Computed values

Compound, Space group, System, Functional, Remark, Result
Sr2ZrNb4O9, P4/mmm, -, DFT (r2SCAN), -, bulk modulus K 191 GPa
Er2Ir3Si, R-3m, -, DFT (r2SCAN), 4f levels left out, calculated electronic band gap 0.00 eV
YWC2, Pnma, -, DFT (r2SCAN), -, width of the photon-energy interval showing hyperbolic behaviour 0.00 eV; CIELAB chroma C*_ab 3; color coordinate L* 74; a* 1; b* value 3.2; smallest eigenvalue of the plasma frequency tensor 2.40 eV
MgGeTeO6, P-31c, temperature: 300, Boltzmann equation in the hybrid HSE06, -, "average lattice thermal conductivity at 300 K from the Boltzmann transport equation (HSE06) 11.50 W/m-K; lowest directional lattice thermal conductivity at 300 K from the Boltzmann transport equation with HSE06 5.86 W/m-K; lattice thermal conductivity anisotropy ratio κ_max/κ_min at 300 K (BTE, HSE06) 2.45; mode-averaged relative phonon linewidth ⟨Γ/ω⟩ (HSE06 + BTE, 300 K) 1.24 %; fractional contribution of the wave-like channel to κ_ph at T = 300 K (BTE, HSE06 force constants) 2.89 %"
Mg4Mo2O9, C2/c, -, r2SCAN+U, -, mean atomic volume 10.6 Å^3/atom
Ag6CuF12, R-3, -, DFT (r2SCAN), -, ΔH_f -1.39 eV per atom
Heusler Ni2HfAl, Fm-3m, -, DFT (r2SCAN), -, magnetization M 0.00 μ_B/atom
TmRh6Si4, P-6m2, -, DFT (r2SCAN), -, "r2SCAN electron-phonon resistivity at 300 K in the lowest-resistivity direction, including any SOC correction 22.22 uOhm cm"
Sr3Cu4Zn4, Immm, (114) slab, DFT (r2SCAN), -, surface energy σ 0.75 J m⁻²
Co2AsTe2, P6_3/mmc, -, "r2SCAN+rVV10, from the Fermi surface", -, ⟨ħω_p⟩ 3.66 eV
ordered Cd0.2Zn0.8Te, P3m1, -, "AMSET without the carriers' screening of phonons (r2SCAN's bands fitted to HSE06's, with spin-orbit coupling)", -, "n-type carrier mobility at 600 K computed with AMSET 219 cm²/(V s); AMSET-calculated power factor (PF) at 600 K, maximised over electron concentration 3.6 μW/(cm K²); n-type Seebeck coefficient S (10¹⁹ cm⁻³, 600 K, AMSET) -131 uV/K; ZT at optimal n-type doping (T = 600 K, assumed κ_L) 0.20; μ_e (AMSET, 600 K, second-best axis) 226 cm²/(V s); polar optical phonon scattering rate of electrons in the pure crystal at 600 K 54.2 per ps"
Sc2SbS, Pnma, -, r2SCAN+rVV10, -, D_calc 4.63 g cm⁻³; energy above the convex hull of competing phases -5 meV/atom; cohesive energy E_c 5.23 eV per atom; density of states at the Fermi level 0.35 per eV per atom
LiVF3, R3c, -, Boltzmann equation in r2SCAN+U, -, "proportion of κ_lat due to intermode phonon tunnelling at 300 K (Boltzmann transport, r²SCAN+U) 17.71 %; mean relative phonon linewidth at 300 K (BTE, r2SCAN+U) 4.04 %"
ScNbTc, P4/nmm, -, r2SCAN+rVV10, -, bulk modulus K 127 GPa
HoCd2, P6/mmm, -, DFT (r2SCAN), -, lowest zone-centre optical mode frequency 70 cm^-1; ω_max(Γ) without LO-TO splitting 157 cm^-1
Ca3SbN, Pm-3m, -, "derived from AMSET without the carriers' screening of phonons (r2SCAN's bands fitted to HSE06's, with spin-orbit coupling), and from the phonons' Boltzmann equation (r2SCAN+rVV10)", -, peak p-type ZT at 600 K with the lattice thermal conductivity scaled from 300 K 0.095